compound; symmetry; method; result
V5IrSi2; Pmmm, no. 47; r²SCAN; "max. atomic moment 0.43 μB; net magnetization 0.00 T; absolute spin polarisation at the Fermi level 0.0 %; min(E_non-FM) − EFM -2 meV per magnetic atom"
AlRuO4; C2/m; r²SCAN; "max. atomic moment 1.18 μB; net magnetization 0.00 T; min(E_non-FM) − EFM -39 meV per magnetic atom"